PET-OMat-S (machine-learned potential) gives Zn3Mg3S4Te2 in P3m1, no. 156 a B0 of 48 GPa. HSE06+D3 gives gamma-InSe (uniaxial strain ∥ [1-100]: -2%) a calculated E_gap of 1.36 eV. In the lab, unstrained InSe (rhombohedral, R3m) shows a band gap of 1.32 eV (indirect). DFT-PBEsol gives Cd5S2SeTe2 in R3m, no. 160 a lowest optical phonon frequency at Γ (imaginary shown as negative) of 21.96 cm⁻¹, a mean phonon thermal conductivity κph at a temperature of 300 K of 2.799 W/mK, a κ_lat ⊥ c at 300 K of 3.250 W/mK and an average lattice thermal conductivity of the isotopically pure crystal at 300 K of 2.832 W/mK. MS-B86bl gives W2ZnSe4 in Fd-3m an enthalpy of formation of 0.12 eV atom⁻¹.